First-principles data

An O atom (bonded to 4 In; 3.50 Å from the defect) at interstitial H (charge +1; as a hydroxyl; nearest metals In at 2.7 Å, In at 2.7 Å, In at 2.7 Å, In at 3.2 Å and In at 3.8 Å) in glassy In2O3 was studied in r²SCAN (remark: not checked against measurements; a learned potential made the glass; the structure isn't a minimum in HSE06; without the cell's charged background, about 0.2 eV higher per unit of positive charge; with the core hole its sign may differ), where its O 1s BE shift (initial state only) vs. mean O BE of the defect-free film equals 0.05 eV and its initial-state O 1s core-level shift (CLS) from the same atom's binding energy in the pristine structure equals 0.07 eV.